AgCl6Cs2La (Fm-3m) was studied in PBEsol, where its calculated direct gap Eg,dir equals 3.650 eV.
CuRu2Ti (R3m) was studied in PET-OMat-S (machine-learned potential), where its average volume per atom equals 14 Å³ per atom.
CrLa2O6V (P4/mmm) was studied in PBE, where its crystallographic density Dx equals 6.632 g/cm^3, its mean NN distance equals 2.107 Å, its cell length a equals 3.894 Å, its c equals 7.871 Å and its average Cr-site bond length (6 nearest neighbors) equals 1.948 Å.
SSnTe (P-6m2) (on the lattice of WSTe) was studied in rev-vdW-DF2, where its density of electronic states g(E) within roughly 0.4 eV on either side of the Fermi level equals 0.504 states/eV per atom.
CaMg2S5Sn2 (I4/mmm) was studied in SevenNet-0 (machine-learned potential), where its compression modulus equals 56 GPa.
Within PBEsol, AgFeLiTe2 (C2/m) (at 1.5 GPa) (remark: not the ground state) is found to have an average volume per atom of 24 Å³ per atom.
Within AM05, Mg2O5Zn3 (Cm) (-0.5% biaxial strain in the (001) plane) (remark: doubtful) is found to have a directional harmonic mean hole mass ⟨1/mh*⟩⁻¹ of 0.747 m0.
Within PBE, YGaN2 (I41/amd) (remark: without LO-TO splitting) is found to have an ω_max(Γ) of 619 1/cm.
A 2D sheet of SSeSn was studied in PBEsol (remark: doubtful), where its electron affinity χ equals 5.4 eV.
NaMnAs (P4/nmm) was studied in r2SCANh, where its calculated bandgap energy equals 1.6 eV.
MoSi6W2 (C222) (+1% biaxial strain in the (100) plane) was studied in PET-OMAD-S (machine-learned potential), where its lowest ω_opt(Γ) (< 0 if imaginary) equals 140.4 1/cm.
Within PBE, GeIr2Pd2Si (P3m1) (+1.5% biaxial strain in the (10-10) plane, other dimensions held) is found to have a density of electronic states g(E) within roughly 0.2 eV on either side of the Fermi level of 0.570 states/eV per atom, a strain energy per atom of 6.938 meV/atom and a mean in-plane normal stress in the tension-positive convention of 4.805 GPa.